Calculated properties

Task: estimate the LDA result for Sr2Ca3IrPd (space group P-1) (remark: doubtful: it includes the strain energy of another functional's geometry).
Answer: energy of mixing from Sr2Ca3Ir2 and Sr2Ca3Pd2 in the C2/m structure -11.96 meV/atom